Computed values

Compound, Symmetry, Case, Theory, Remark, Result
gaseous SbEt3, -, name: triethylantimony, binary-encounter-Bethe (BEB) theory on Hartree-Fock orbitals with an ωB97M-V threshold, not checked against measurements, total EI cross section (70 eV) 21.5 Å²; total EI cross section (100 eV) 20.5 Å²; total EI cross section (200 eV) 15.8 Å²; total EI cross section (500 eV) 9.08 Å²; total EI cross section (1000 eV) 5.45 Å²
TiCl4 adsorbate on 4H-SiC(0001) with a complete Si–H termination layer, -, 1.02 intact molecules per nm², r2SCAN+rVV10, -, "Bader charge on the adsorbate (net, positive for electron loss) -0.01 e; ΔE_vac on adsorption -0.02 eV"
decomposition of adsorbed SiH(CH3)2 to adsorbed SiHCH3 and adsorbed CH3 on the Cu(111) surface, -, -, RPBE//rev-vdW-DF2, not checked against measurements, energy of reaction with all species adsorbed separately 1.05 eV
clean (110) surface of tungsten, -, "reaction Ta(NtBu)(NMe2)3 → Ta(NtBu)(NMe2)2* + NMe2* (Ta(NtBu)(NMe2)3 = (tert-butylimido)tris(dimethylamido)tantalum) at a full inhibitor layer of aniline (bound by aniline → C6H6N* + ½ H2; 2.0 per nm²), less one molecule per cell,, 1.48 nm² supercell", rev-vdW-DF2//r2SCAN+rVV10, not checked against measurements, "ΔE, separated reactants → adsorbed products -1.88 eV"
clean Si(001)-2×1 with rebonded SB steps, -, "reaction SiH4(g) → SiH3* + H* (dissociative adsorption) at two neighbouring rebonded atoms at a step's foot (bare Si and bare Si), 4.73 nm² cell", r2SCAN+rVV10, "a structure isn't fully relaxed; the steps were kept buckled, though a level form with spins is lower in some methods", "ZPE correction to the reaction energy, separated reactants → product 0.07 eV"
gas-phase dissociative electron attachment e⁻ + YH(vinyl)2 → Y(vinyl)2⁻ + H, -, -, B2GP-PLYP-D3(BJ)//ωB97X-D3(BJ), not checked against measurements, 0 K thermochemical limit for the reaction 2.32 eV
non-crystalline In–Ga–Zn oxide with [In]:[Ga]:[Zn] = 2:3:1, -, "O atom (neighbours Ga at 1.88 Å (which has 5 O), Ga at 1.89 Å (4 O), Zn at 2.10 Å (4 O), Zn at 2.12 Å (6 O)), quenched, defect-free, sample ID 1", HSE06 ΔSCF on r2SCAN geometries, not checked against measurements; a learned potential made the glass, "O 1s chemical shift in binding energy, referenced to the average of all O sites in the defect-free film -0.09 eV"
Ca5Pd2, C2/c, "r²SCAN geometry, b < c < a setting", LAK, -, "product of bulk resistivity and electron mean free path ρ0λ (constant λ, conductivity averaged over directions) 25.9 ×10⁻¹⁶ Ω m²"
a 4-atom Co cluster on Pt(111), -, "lowest form found, unreacted with the surface", r2SCAN+rVV10, "this method missed its lab check; the program warned about an electronic state; the reference is hcp Co, though this method puts fcc lower", formation energy per atom with respect to bulk metal 0.54 eV
breaking of the Si–O bond by an aqueous F⁻ ion in a Si(OSiH3)2(NH2)-OSiH3 cluster representing silicon oxynitride, -, "3 additional explicit water molecules, 1 M etchant, associative mechanism", PBE0-D3(BJ)/SMD//B3LYP-D4, this method missed its lab check, activation free energy at 25 °C (largest rise from the reactants or any earlier minimum) 75.9 kJ mol⁻¹; decadic logarithm of the Eyring–Polanyi rate per bond in s⁻¹ at 25 °C with etchant at 1 mol dm⁻³ -0.5
non-crystalline SiOₓ of composition x = 1.75 (Si40O70 cell), -, "one Ar atom, closest guest–host pair Ar···O at 2.57 Å, in one cell's bottleneck, bounded by a ring of 7 Si plus 7 O and centred 1.89 Å from the nearest atom of the glass without the guest", r2SCAN+rVV10, not checked against measurements; the glass is a bond-switching model, energy barrier for permeation from the gas phase to the highest saddle point on the most favourable path through the glass 1.52 eV; Ea for diffusion (highest transition state on the easiest route through the glass vs. the most stable site) 1.78 eV; zero-point energy (ZPE) correction to the energy barrier for permeation 0.03 eV
In-Zn-O in the amorphous phase (In:Zn at. ratio 1:1), -, "Zn atom (bonded to 4 O; 3.54 Å from the defect) at an O vacancy holding one H (charge +1; as H on metal; the missing O was bonded to 2 In and 1 Zn; nearest metals In at 2.0 Å, Zn at 2.1 Å, In at 2.2 Å, In at 3.1 Å and Zn at 3.7 Å)", HSE06 on r2SCAN geometries, such values missed their lab check; a learned potential made the glass, ⁶⁷Zn quadrupolar coupling constant C_Q 18.7 MHz
ZrSi2, Cmcm, "Pt_Si defect, 4c Si position, closest atom Si at 2.39 Å", PBEsol + defect scattering theory, not checked against measurements; may not be converged with the cell's size, direction-averaged residual resistivity per atomic percent in the dilute limit 34.8 μΩ cm per at.%
wurtzite AlN with 8.33% Gd on the cation sublattice, -, "(0001) growth plane, -1% biaxial strain, disorder represented by a single quasi-random Al44Gd4N48 supercell", r2SCAN+rVV10, -, effective coordination number around Al 4.0; average bond length of Al 1.891 Å; effective coordination number around Gd 4.0; average bond length of Gd 2.207 Å; effective coordination number around N 3.8; average bond length of N 1.898 Å
Ga2O3, C2/m, "beta gallium oxide type, a longest, b shortest, beta = 104 deg, shear loading on (100) parallel to [010], all other strains free to relax", r²SCAN, not checked against measurements; approximate; only a few wavevectors were tested, σ_true at first loss of stability (elastic instability) 14.1 GPa; shear strain (engineering) at the first loss of stability 14.9 %
rutile-type TiO2(110) fluorinated to 5.2 terminal F and 5.2 bridging F per square nanometer, -, "etch step *TiF2 + HF(g) → *TiF2-F + H (on 1 O) (HF splitting its H-F bond), site with four Ti–O bonds (1.86, 1.90, 1.90, 2.02 Å) and two Ti–F bonds (1.97, 1.97 Å) on one Ti in the starting structure, 1.15 nm² per cell", rev-vdW-DF2//r2SCAN+rVV10, "not checked against measurements; sensitive to the slab's thickness; the surface is metastable, as it has a lower form", E_ads before reaction (negative = bound) -0.20 eV; ΔE from the separated reactants to the product 0.60 eV
"dissociative electron ionisation of an isolated AlH3(NH3) molecule giving neutral AlH2(NH3), H⁺ and 2 outgoing electrons", -, -, r2SCAN-D4//ωB97X-D3(BJ), not checked against measurements, 0 K thermochemical limit for the reaction 17.17 eV
uncovered (-111) face of HfO2 in the monoclinic phase, -, "one impact of a neutral 5 eV Cl atom, incident along the normal, aimed at a point 0.1 Å from the highest Hf atom, on a line that passes 1.69 Å from O at the top and 0.10 Å from Hf 0.9 Å below the top, slab at 0 K, at the moment of the greatest force on the projectile", r2SCAN+rVV10 on r2SCAN geometries, "not checked against measurements; one trajectory, not a mean", E_pot relative to the resting slab plus the isolated projectile 3.82 eV
Hf on W's site beside an adatom of H in free-standing monolayer 2H-WSe2, -, -, r2SCAN+rVV10, the same atoms are lower as another defect; not checked against measurements, pairing energy (positive means attraction) for neutral pair from neutral constituents 1.45 eV
"a 5-atom Mo cluster on Ru(0001), with a quarter layer of O in hcp hollows (2×2)", -, -, r2SCAN+rVV10, "the slab's magnetism may be an artefact; this method missed its lab check; reactions weren't searched for, so a lower one may exist", energy difference E(surface bonds broken) − E(lowest intact form) -6.75 eV
"Mo(110), with half a layer of O in threefold hollows (2×1)", -, "intact adsorbed tricarbonyl(2,3-dimethylbutadiene)ruthenium, coverage 0.89 per nm²", r2SCAN on r2SCAN+rVV10 geometries, "at best metastable, as a reacted form is lower", adsorbate-modified work function 4.22 eV
wurtzite GaN, P63mc, "(F_i–Al_Ga) defect complex, in the q = -1 charge state", r²SCAN, such values missed their lab check, "N 1s EB(defective) − EB(pristine) in the initial-state picture for an atom 1.9 Å from the defect centre -0.95 eV; initial-state contribution to the N 1s XPS binding-energy shift from the pristine crystal, averaged over 2 atoms 2.0 Å from the defect centre -1.04 eV; N 1s EB(defective) − EB(pristine) in the initial-state picture for an atom 2.9 Å from the defect centre -0.54 eV; N 1s binding energy shift from the defect-free crystal in the initial-state approximation, for one atom 3.0 Å from the defect centre (lower value of 2 site types at this distance) -0.75 eV; nitrogen 1s initial-state chemical shift in binding energy, referenced to the perfect lattice and averaged over the 2 atoms in the higher-valued of 2 distinct sets lying 3.0 Å from the centre of the defect -0.67 eV"
the gas-phase dissociative electron attachment e⁻ + MeCH=NH → HCNH⁻ + CH3, -, parent molecule: ethanimine, PBE0-D3(BJ)//ωB97X-D3(BJ), not checked against measurements, 0 K thermochemical limit for the reaction 3.53 eV
β-Si3N4, P63/m, "(P_Si–B_Si) defect complex, charge 0, atom: B with 4 N at 1.56 to 1.77 Å, part of the defect", HSE06 ΔSCF on r2SCAN geometries, "such values missed their lab check, which had only other elements", B 1s binding energy minus that of boron substituting for silicon in charge state -1 0.80 eV
TiI4 adsorbate on the Si/Ti-terminated Ti5Si3(0001) facet, -, -, rev-vdW-DF2, "the program warned about an electronic state; some starts fell apart, so it may be short-lived", minimum adsorbate–surface Ti–Si distance 2.41 Å; nearest-neighbour distance from adsorbate Ti to surface Ti 3.21 Å; minimum adsorbate–surface I–Ti distance 2.78 Å; length of the longest Ti-I bond within the adsorbed species 3.04 Å
non-crystalline In–Ga–Zn oxide with [In]:[Ga]:[Zn] = 1:3:2, -, "O atom (neighbours Ga at 1.88 Å (which has 4 O), Zn at 2.05 Å (4 O), Zn at 2.10 Å (5 O), Zn at 2.14 Å (5 O); 2.47 Å from the defect) at an O vacancy (charge +1; the missing O was bonded to 3 Ga; nearest metals Ga at 1.7 Å, Ga at 1.7 Å, Zn at 3.1 Å, Ga at 3.3 Å and Zn at 3.3 Å)", HSE06 on r2SCAN geometries, not checked against measurements; a learned potential made the glass; this form is never the stable one in HSE06, isotropic component of the ¹⁷O hyperfine tensor -49.2 MHz; smallest-magnitude principal value of the ¹⁷O hyperfine tensor -39.1 MHz; ¹⁷O hyperfine tensor eigenvalue of second-largest magnitude -39.5 MHz; ¹⁷O HFC tensor principal value of greatest magnitude -68.8 MHz
Al + Mn system (two neutral atoms in free space), -, "lowest electronic state found, head-on collision, vs. center-of-mass energy", scalar-relativistic PBE0, not checked against measurements, internuclear separation at closest approach for E = 1000 eV 0.435 Å; internuclear separation at closest approach for E = 3000 eV 0.2866 Å
methylated a-SiO2 (SiOCH model) with 2.8 Si-CH3 and 1.4 OH per nm², -, "reaction O-H* + Hf(MeCp)2Me(OMe) → O-Hf(MeCp)2(OMe)* + CH4 (Hf(MeCp)2Me(OMe) = methoxo(methyl)bis(methylcyclopentadienyl)hafnium), 1.45 nm² supercell", r2SCAN+rVV10, one patch of a glass that a learned potential made; the slab may have a lower form, Bader net atomic charge of the reacting H at the saddle point 0.53 e; Bader net atomic charge of the reacting Hf at the saddle point 2.34 e; Bader net atomic charge of the reacting C at the saddle point -0.49 e
gas-phase dissociative ionization e⁻ + Hf(NH2)(NMe2)3 → Hf(NH2)(NMe2)2 + NMe2⁺ + 2 e⁻, -, -, PBE0-D3(BJ)//ωB97X-D3(BJ), "not checked against measurements; a ground state's spin is unsure; the ion is taken intact, though it has a lower isomer", 0 K thermochemical limit for the reaction 12.58 eV
ScBr* + H* → Sc* + HBr* over the Al/Sc-terminated Al3Sc (111) surface, -, -, RPBE//rev-vdW-DF2, this method puts whole depositions too far uphill, energy of reaction with all species adsorbed separately 2.71 eV
single Li adatom on a free-standing pristine 1H-WSe2 monolayer, -, relaxed adsorption geometry, r2SCAN+rVV10, -, Bader charge of Li 0.90 e; closest Li–Se distance 2.47 Å
borophosphosilicate glass with three B and two P to 14 Si (modelled as Si28B6P4O75), -, "one triplet O2 molecule, at one cell's bottleneck, in a ring of 4 Si, 1 B, 2 P and 7 O atoms, centred 1.82 Å from the nearest atom of the undisturbed glass, closest contact O to O 2.43 Å", rev-vdW-DF2 on r2SCAN+rVV10 geometries, not checked against measurements; the glass is a bond-switching model; the search can miss sites where the gas takes an electron or reacts, energy barrier for permeation from the gas phase to the highest saddle point on the most favourable path through the glass 1.16 eV; Ea for diffusion (highest transition state on the easiest route through the glass vs. the most stable site) 1.42 eV